Calculated properties

Q: What does r2SCAN+rVV10 give for CuBe2GaSe4 (I-42m)?
A: The largest acousto-optic figure of merit for longitudinal sound is 6.80 10⁻¹⁵ s³/kg, the largest Brillouin figure n⁷p²/ρv is 147 10⁻⁹ m² s/kg, the change of the mean refractive index with pressure is -1.08 10⁻³ per GPa and the largest stress-optic coefficient is 20.83 per TPa.

Task: estimate the DFT-HSE06 result for CuAl3Sb2Se2 (P-4m2).
Answer: volume 25.5 Å³/atom

Task: estimate the DFT-r2SCAN result for HfAs₂ (Pnma, orthorhombic).
Answer: net magnetic moment 0.00 μB/atom

Task: estimate the DFT-r2SCAN result for the (110) surface of MnPd3Ge2 (Pmc21).
Answer: surface energy 1.14 J/m2